Simulation summary

| Compound | System | Method | Remark | log10 of the forward rate constant in s⁻¹ at 200 °C | log10 of the forward rate constant in s⁻¹ at 300 °C | log10 of the forward rate constant in s⁻¹ at 400 °C | log10(reaction probability per collision from the gas) at 300 °C, site blocking by the layer ignored |
|---|---|---|---|---|---|---|---|
| reaction Ni(Me-amd)2* → Ni(CH3NC(CH3)NCH2)(Me-amd)* + H* on Ni/Si-terminated NiSi(111) precovered with 5.2 Cl per nm² | 1.54 nm² cell, Me-amd: N,N'-dimethylacetamidinate | harmonic transition-state theory on rev-vdW-DF2 | this method missed its lab check on clean surfaces' barriers; the layer rearranges into a higher form than its reference, and a lower one may exist; the search may have missed a lower arrangement of the layer; may be too fast, as any rise to the separated fragments isn't counted | 2.5 | 4.3 | 5.6 | 0.0 |